Formula & Symmetry & System & Theory & Calculated band gap [eV] & measured \\
\hline
HfCu$_{2}$SSe$_{2}$ & C2/m, no. 12 & under uniaxial strain of +2.4% in the [010] direction & DFT-HSE06 & 1.64 & - \\
Hf$_{2}$CuCeN$_{4}$ & Cmcm, no. 63 & (001) plane strained biaxially by +0.8% & DFT-PBEsol & 0.00 & - \\
Li$_{2}$GeF$_{6}$ & R3, no. 146 & - & DFT-HSE06 & 9.04 & - \\
PtLaSn$_{2}$ & Cmcm, no. 63 & - & DFT-HSE06 & 0.00 & - \\
Ag5FCl4 & I4/mmm & +2.4% biaxial strain in the (001) plane & GFN1-xTB (tight binding) & 1.57 & - \\
InCaI$_{3}$ & R3m, no. 160 & - & DFT-PBEsol & 3.18 & - \\
Pt$_{2}$NiPbO$_{6}$ & Cmmm, no. 65 & - & DFT (LDA) & 0.00 & - \\
AsS$_{2}$ & C2/m, no. 12 & in the SbS$_{2}$ lattice & PBE0 & 2.26 & - \\
Sr3Tl & P4/mmm & on the lattice of Sr3Al & HSE12s & 0.00 & - \\
Ni$_{2}$Fe$_{2}$Re$_{3}$ & Imm2, no. 44 & under an applied pressure of 15 GPa & DFT-HSE06 & 0.00 & - \\
wurtzite LiCl & - & - & DFT-PBEsol & 5.85 & LiCl (NaCl structure, Fm-3m): band gap 9.4 eV \\
Cu$_{2}$TlCsCl$_{4}$ & I222, no. 23 & - & DD-RSH-CAM & 5.96 & - \\